Calculated properties

monoclinic GeSi2O6 (C2/c)
functional: r2SCAN meta-GGA
calculated density: 3.24 g cm⁻³
formation energy with respect to competing phases: 37 meV per atom
cohesion energy: 5.91 eV per atom

Fe2AlB2 MAB phase
functional: r2SCAN meta-GGA
calculated density: 5.88 g cm⁻³
cohesion energy: 5.37 eV per atom
N(E_F): 0.131 per eV per atom

monoclinic CoMn2F6 (C2/c)
functional: r²SCAN+U
calculated density: 4.69 g cm⁻³

tetragonal ScTaPd2Sn2 (I-42d)
functional: r2SCAN meta-GGA
calculated density: 9.12 g cm⁻³
formation energy with respect to competing phases: -4 meV per atom
cohesion energy: 5.08 eV per atom

trigonal HfBe4C3 (P-3m1)
functional: r²SCAN+rVV10
calculated density: 6.09 g cm⁻³
formation energy with respect to competing phases: 339 meV per atom
cohesion energy: 5.83 eV per atom
N(E_F): 0.12 per eV per atom

Cs2SrScBr6 (P-6m2)
functional: r²SCAN+rVV10
calculated density: 4.03 g cm⁻³
formation energy with respect to competing phases: 42 meV per atom
cohesion energy: 3.74 eV per atom

rhombohedral NiFeO3 (R-3)
functional: r²SCAN+U
calculated density: 5.54 g cm⁻³
formation energy with respect to competing phases: 98 meV per atom
N(E_F): 0.23 per eV per atom

RbNaHfF6 (P4/nmm)
functional: DFT (PBEsol)
calculated density: 4.12 g cm⁻³

Li4PbO4 (Cmcm)
functional: r2SCAN meta-GGA
calculated density: 5.05 g cm⁻³
formation energy with respect to competing phases: -13 meV per atom
cohesion energy: 4.00 eV per atom
observed: density = 4.98 g/cm³ (orthorhombic)

orthorhombic La2HfSeS4 (Pmc2_1)
functional: r²SCAN+rVV10
calculated density: 6.01 g cm⁻³
formation energy with respect to competing phases: 26 meV per atom
cohesion energy: 6.01 eV per atom

orthorhombic CaFe3O5 (Cmcm)
functional: r²SCAN+U+rVV10
calculated density: 5.00 g cm⁻³
formation energy with respect to competing phases: -14 meV per atom

Gd3Cu4Ge4 (Immm)
functional: r2SCAN meta-GGA
calculated density: 8.60 g cm⁻³
formation energy with respect to competing phases: -11 meV per atom
cohesion energy: 4.57 eV per atom
N(E_F): 0.20 per eV per atom
observed: density = 8.2 g/cm³ (Gd6Cu8Ge8 type)